TaNb4Se2S2 (space group C2/m), (001) surface, 6.9 Å film; DFT-PBEsol; E$_{surf}$ 0.93 J/m^2
hexagonal SnAt$_2$ (space group P6$_3$mc), freestanding sheet, 3-layer; hybrid DFT (HSE06); EA 3.82 eV
rhombohedral Ba-Ir-Pd-Ga compound BaIr$_2$PdGa$_4$ (space group R$\bar{3}$m); DFT (r2SCAN); V/N 19.0 Å³/atom
fluorite-type nickel disilicide, copper dopant on a silicon site, 1/32 substitution; DFT (LDA) (remark: doubtful); near-Fermi-level density of states (DOS, window half-width ≈ 0.4 eV) 0.285 states/eV per atom
tetragonal calcium fluoride (space group P4$_2$/mnm); GAM; elastic stiffness constant C$_{44}$ 25.95 GPa; VRH Poisson's ratio 0.336; vs expt.: CaF2 (fluorite, Fm-3m): Poisson's ratio = 0.29 (isotropic polycrystal average)
SrCoGe2O6 (space group C2/c); hybrid DFT (HSE06); theoretical electronic band gap 3.54 eV
tetragonal titanium aluminum germanide Ti$_{16}$Al$_{15}$Ge (space group I4/mmm); DFT (r2SCAN); near-Fermi-level density of states (DOS, window half-width ≈ 0.4 eV) 0.771 states/eV per atom
MgIrNiGa (space group F-43m), Co substituting for Ni, 1 in 8; DFT-PBEsol; near-Fermi-level density of states (DOS, window half-width ≈ 0.4 eV) 0.373 states/eV per atom
monoclinic Zn$_6$S$_2$SeTe$_3$ (space group Cm); Stillinger-Weber (force field); θ$_D$ from the mean sound velocity 282.3 K
WTi2O6 (space group C222), Nb substituting for W, 1 in 4; hybrid DFT (HSE06) (remark: doubtful: it includes the strain energy of another functional's geometry); substitution energy E$_{sub}$ -3.08 eV
hexagonal Cu-In compound Cu$_3$In(0001) surface (space group P6$_3$/mmc), film 8.6 angstroms in thickness; hybrid DFT (HSE06); theoretical electronic band gap 0.00 eV
monoclinic barium orthotitanate (space group P2$_1$/c), antimony dopant on a titanium site, 1/4 substitution; DFT-PBEsol; net spin magnetisation per cell 0.999 μB; largest local spin magnetic moment μ$_{spin}$ 0.176 μB
trigonal scandium indium nitride ScInN$_2$ (space group P3m1), tin dopant on a scandium site (site 1 of 3), 1/9 substitution; DFT (LDA); theoretical largest energy gap near the Fermi level 0.749 eV; theoretical energy separation between the highest filled and lowest empty states 0.000 eV
orthorhombic strontium manganese nitride Sr$_3$MnN$_3$ (space group Cmcm), cadmium dopant on a manganese site, 1/4 substitution; r2SCAN+rVV10; substitution energy E$_{sub}$ 2.80 eV
Mn3Fe3Pt2Ni2 (space group P4mm), Al substituting for Fe (next to 8 Fe and 4 Mn), 8.33% Al; DFT-PBEsol; lattice constant a 2.714 Å; c 16.73 Å; average nearest-neighbor distance at the 12-coordinate dopant site 2.570 Å; lattice volume change on a per-atom basis 0.748 %
monoclinic Ga$_2$S$_2$Te (space group Cc); HSEsol; theoretical electronic band gap 2.58 eV
tetragonal manganese gallate (space group I$\bar{4}$), neutral gallium vacancy (site 1 of 2), pure-element reservoirs, 35-atom supercell; DFT (r2SCAN); defect formation enthalpy ΔH$_f$ 5.93 eV
pyrite-type palladium diselenide, tantalum dopant on a palladium site, 1/8 substitution; hybrid DFT (HSE06) (remark: doubtful: it includes the strain energy of another functional's geometry); substitution energy E$_{sub}$ -0.49 eV
hexagonal Hf-Pd-Al compound Hf$_2$PdAl$_3$ (space group P6$_3$/mmc), neutral antisite aluminum on the hafnium sublattice, supercell of 36 atoms; DFT-PBEsol; near-Fermi-level density of states (DOS, window half-width ≈ 0.4 eV) 0.677 states/eV per atom
MgZn3S3Te (space group Pm), Li substituting for Zn (site 3 of 3), 16.7% Li; DFT (r2SCAN); lattice constant a 6.655 Å; b lattice parameter 3.787 Å; c 7.058 Å; average nearest-neighbor distance at the 4-coordinate dopant site 2.516 Å; lattice volume change on a per-atom basis -1.187 %
tetragonal Mg-Zr-Ag compound MgZrAg(110) surface (space group P4/nmm), film 11.6 angstroms in thickness; r2SCAN+SOC (remark: doubtful: it includes the strain energy of another functional's geometry); E$_{surf}$ 1.39 J/m^2
monoclinic Ru-Rh compound Ru$_5$Rh$_7$ (space group P2/m), palladium dopant on a rhodium site (next to 5 Rh and 7 Ru), 1/14 substitution; DFT (r2SCAN); substitution energy E$_{sub}$ 0.41 eV
tetragonal Hg$_2$GeSiP$_4$ (space group I$\bar{4}$); BEEF-vdW; enthalpy of formation 0.06 eV atom⁻¹
epsilon-dititanium nitride, cadmium dopant on a titanium site, 1/16 substitution; r2SCAN+SOC; substitution energy E$_{sub}$ 4.05 eV